Calculated properties

## BaCr2RuO6 (P312, trigonal)
r2SCAN+U results
formation energy: -1.93 eV/atom

## NiRh7S12 (P1, triclinic)
DFT-r2SCAN results
formation energy: -0.58 eV/atom

## La2WO5(O2) (Pnma, orthorhombic)
r2SCAN+rVV10 results
formation energy: -2.83 eV/atom

## HfTa2W4 (P63/mmc)
DFT-r2SCAN results
formation energy: 0.24 eV/atom

## ScGe3As5 (C2/m, monoclinic)
r2SCAN+rVV10 results
formation energy: -0.25 eV/atom

## MgTi4Fe2 (I4/mmm, tetragonal)
DFT-r2SCAN results
formation energy: 0.07 eV/atom

## MnCoGa6 (Cmmm, orthorhombic)
DFT-r2SCAN results
formation energy: -0.14 eV/atom

## Mn2Pd2B (P4/mmm)
DFT-r2SCAN results
formation energy: -0.09 eV/atom

## InHfSbS5 (Pnma, orthorhombic)
r2SCAN+rVV10 results
formation energy: -0.98 eV/atom

## Ru3Rh (I4/mmm)
DFT-r2SCAN results
formation energy: 0.09 eV/atom

## Ag2RhSiSe5 (P2_1/m, monoclinic)
r2SCAN+rVV10 results
formation energy: -0.34 eV/atom

## YFeScCrN4 (Cmmm)
DFT-r2SCAN results
formation energy: -1.25 eV/atom

## FeBr2 (Pnma, orthorhombic)
r2SCAN+U+rVV10 results
formation energy: -0.82 eV/atom
expt.: FeBr2 (hexagonal, P-3m1): formation enthalpy = -248.9 kJ/mol (298 K)

## Cu2RuO5 (P2_1, monoclinic)
DFT-r2SCAN results
formation energy: -0.79 eV/atom

## La2AlO4 (I4/mmm)
DFT-r2SCAN results
formation energy: -3.39 eV/atom

## Mg9V16O25 (C2/m)
r2SCAN+U results
formation energy: -2.45 eV/atom